tetragonal zinc diarsenide (ZnAs2) [P43212, #96]
functional: r2SCAN
elastic modulus c11: 99.2 GPa
elastic modulus c12: 46.9 GPa
elastic modulus c13: 39.5 GPa
elastic modulus c33: 103 GPa
elastic modulus c44: 36.4 GPa
elastic modulus c66: 51.7 GPa